Computed values

## monoclinic ZnBa2NAs in P21/m, no. 11
DD-RSH-CAM results
calculated minimum direct energy gap: 1.575 eV

## tetragonal FeLiCl4 in I-4, no. 82
PBEsol results
orientationally averaged effective hole mass (harmonic average): 2.241 m_e
Hill shear modulus: 2.64 GPa
E_Hill: 6.49 GPa
elastic stiffness coefficient c11: 6.26 GPa
elastic stiffness coefficient c12: 0.75 GPa
elastic stiffness coefficient c13: 4.41 GPa

## trigonal ZnRa2F6 in P-3m1, no. 164
PET-MAD-S 1.6 (machine-learned potential) results
elastic stiffness coefficient c44: 38.19 GPa
νH: 0.318
longitudinal sound velocity vl (polycrystalline): 3.880 km s⁻¹
speed of sound (shear waves, polycrystal): 2.003 km s⁻¹
Debye temperature derived from elastic moduli: 264.6 K

## orthorhombic ScSbO4 in Cmmm, no. 65, +1.6% uniaxial strain along [010], other dimensions held
WC results
calculated VBM–CBM gap: 1.37 eV

## tetragonal Zn2PdHf in P4/mmm, no. 123
HISS results
softest optical mode frequency at q = 0 (negative if unstable): 80.57 cm⁻¹

## orthorhombic Cu2V in Immm, no. 71
PET-OMat-S (machine-learned potential) results
compression modulus: 160 GPa

## hexagonal AuCuBa2 in P63/mmc, no. 194
PBEsol results
speed of sound (shear waves, polycrystal): 1.165 km s⁻¹
Debye temperature derived from elastic moduli: 117.4 K

## rhombohedral InAgSeTe in R3m, no. 160
vdW-DF-C09 results
electronic density of states near the Fermi level (within about 0.2 eV): 0.065 states/eV per atom

## TiSeTe in P-3m1
HSE06+D3(BJ) results
calculated VBM–CBM gap: 0.00 eV

## trigonal Sc2O2Se in P-3m1, no. 164, -3% uniaxial strain along [0001], other dimensions held
rVV10 results
remark: without LO-TO splitting
maximum zone-center phonon frequency (no LO-TO splitting): 505 cm⁻¹

## rhombohedral Zn3RhSc2 in R-3m, no. 166
PBEsol results
E_form: -0.53 eV atom⁻¹

## hexagonal LaSbAs in P-6m2, no. 187
SevenNet-l3i5 (machine-learned potential) results
E_form: -0.71 eV atom⁻¹